Calculated properties

[rev-vdW-DF2] Ni(EtCp)2 adsorbed on Al/Ni-terminated NiAl(110) precovered with 11.0 H per nm², 1.64 nm² cell: d_max(C-C) within the adsorbate = 1.53 Å, length of the longest Ni-C bond within the adsorbed species = 2.17 Å